DFT results

[r²SCAN] InGaZnO4 (amorphous, low density, 4.75 g/cm³), O atom (bonded to 3 In; 2.70 Å from the defect) at interstitial H (charge +1; as a hydroxyl; nearest metals In at 2.6 Å, In at 2.6 Å, Zn at 2.8 Å, In at 2.8 Å and Zn at 3.0 Å) (remark: such values missed their lab check; a learned potential made the glass): quadrupole coupling C_Q of ¹⁷O = 4.18 MHz, field-gradient asymmetry η = 0.62